Calculated properties

Y₃Sb₂Se(112̄0) surface (space group P3̄m1), 8.5 Å film
functional: PET-OMAD-S (machine-learned potential)
E_surf: 1.03 J m⁻²